Crystal; Symmetry; Case; Method; Remark; Result
Al2La; Fd-3m; (O(i)–V(La)) defect complex; RPBE + defect scattering theory; not checked against measurements; dρ_0/dc (c → 0) 45.5 μΩ cm per at.%
alpha-GaN; -; (B(Ga)–Mn(Ga)) defect complex, charge +1, spin 3/2, about C1 symmetry, nucleus: Ga with 4 N at 1.93 to 2.01 Å, 3.24 Å from the atom with the most spin; HSE06 hybrid DFT; -; "⁶⁹Ga quadrupolar coupling constant CQ 16.8 MHz; asymmetry parameter η 0.49; atomic spin population (Voronoi partitioning) 0.009 electrons; s-orbital spin population in the atom's PAW sphere 0.004 electrons; p contribution to the site's PAW-sphere spin magnetisation 0.007 electrons"
hydroxylated wurtzite ZnO(10-10) with 3.0 terminal OH, 3.0 bridging OH and 3.0 H2O per nm²; -; reaction O-H* + ZrCp(NMe2)3 → O-Zr(C5H5)(NMe2)2* + HNMe2 (first ligand exchange), 1.34 nm² surface cell; rev-vdW-DF2//r²SCAN+rVV10; "r2SCAN+rVV10 missed its lab check on barriers; a higher saddle may lie on the way; the saddle covers only a later part of the step; the saddle covers only part of the step; the saddle may be that of another motion"; reverse barrier from the adsorbed products 0.70 eV
NbAl3; I4/mmm; Cu on Al's site, the lowest of the inequivalent sites, rich limits set by the pure elements or spontaneous vacancies, ignoring other compounds; optB86b-vdW on r²SCAN geometries; not checked against measurements; "defect formation energy of dissolved Cu, Nb-rich chemical potentials, bulk Cu reference 0.00 eV; defect formation energy of dissolved Cu, Al-rich chemical potentials, bulk Cu reference 0.56 eV"